DFT results

1. ScCo2BC (Cmcm, No. 63): r²SCAN Co quadrupolar coupling constant CQ (absolute value) 53.8 MHz, highest Co NQR frequency 10.9 MHz, Vzz(B) 0.71 ×10²¹ V/m², EFG asymmetry parameter η at the B site 0.06, B quadrupolar coupling constant CQ (absolute value) 0.694 MHz, highest B NQR frequency 0.347 MHz
2. ordered Cs0.5K0.5CdCl3 (Cmcm, No. 63): r2SCAN+rVV10 K quadrupolar coupling constant CQ (absolute value) 1.08 MHz, highest K NQR frequency 0.553 MHz, Vzz(Cd) -18.4 ×10²¹ V/m², EFG asymmetry parameter η at the Cd site 0.05
3. Cs2NaAlSb2 (Ibam): r2SCAN+rVV10 Na quadrupolar coupling constant CQ (absolute value) 2.45 MHz, highest Na NQR frequency 1.23 MHz, Vzz(Al) 0.131 ×10²¹ V/m², EFG asymmetry parameter η at the Al site 0.10, Al quadrupolar coupling constant CQ (absolute value) 0.464 MHz, highest Al NQR frequency 0.139 MHz
4. CoPtGa2 (P4/mmm): r²SCAN Ga quadrupolar coupling constant CQ (absolute value) 1.65 MHz, highest Ga NQR frequency 0.824 MHz
5. LiCrGe2O6 (C2/c, No. 15): r2SCAN+U Cr quadrupolar coupling constant CQ (absolute value) 6.72 MHz, highest Cr NQR frequency 3.64 MHz, Vzz(Ge) -5.73 ×10²¹ V/m², EFG asymmetry parameter η at the Ge site 0.67, Ge quadrupolar coupling constant CQ (absolute value) 27.1 MHz, highest Ge NQR frequency 4.36 MHz
6. BaPr2In2O7 (P42/mnm, No. 136): r²SCAN In quadrupolar coupling constant CQ (absolute value) 83.1 MHz, highest In NQR frequency 13.6 MHz
7. Ca4ZnTa3N8 (R-3m, No. 166): r²SCAN Ta quadrupolar coupling constant CQ (absolute value) 1093 MHz, highest Ta NQR frequency 234 MHz
8. V2RuB2 (Cmmm, No. 65): r²SCAN Ru quadrupolar coupling constant CQ (absolute value) 32.2 MHz, highest Ru NQR frequency 8.69 MHz, Vzz(B) -0.06 ×10²¹ V/m², EFG asymmetry parameter η at the B site 0.29, B quadrupolar coupling constant CQ (absolute value) 0.054 MHz, highest B NQR frequency 0.028 MHz
9. Sr2NiRhGe2 (Ibam, No. 72): r2SCAN+rVV10 Ge quadrupolar coupling constant CQ (absolute value) 12.9 MHz, highest Ge NQR frequency 2.14 MHz
10. RbAuI2Cl2 (P21/c, No. 14): r2SCAN+rVV10 I quadrupolar coupling constant CQ (absolute value) 1412 MHz, highest I NQR frequency 422 MHz, Vzz(Cl) 27.8 ×10²¹ V/m², EFG asymmetry parameter η at the Cl site 0.12, Cl quadrupolar coupling constant CQ (absolute value) 54.9 MHz, highest Cl NQR frequency 27.5 MHz
11. ScRu2Sn (P4/mmm, No. 123): r²SCAN Ru quadrupolar coupling constant CQ (absolute value) 36.4 MHz, highest Ru NQR frequency 10.0 MHz, Vzz(Sn) 9.86 ×10²¹ V/m², EFG asymmetry parameter η at the Sn site 0.00
12. ZrTaMo2 (Imm2, No. 44): r²SCAN Ta quadrupolar coupling constant CQ (absolute value) 578 MHz, highest Ta NQR frequency 120 MHz